formula & system & functional & remark & total spin magnetisation in charge state +1 [μ_B] & d(H–O), shortest bond of the H atom, q = +1 [Å] & net atomic charge on the H atom from IAO population analysis, charge state +1 [e] \\
\hline
interstitial-type H defect near the boundary of non-crystalline Al2O3 on non-crystalline InGaZnO4 & 0.5 Å into the amorphous InGaZnO4 from interface 1, bonded to 1 O at charge +1, bonded to 1 Ga + 1 Zn at charge -1 & HSE & one site in one model & 0.00 & 0.988 & 0.39 \\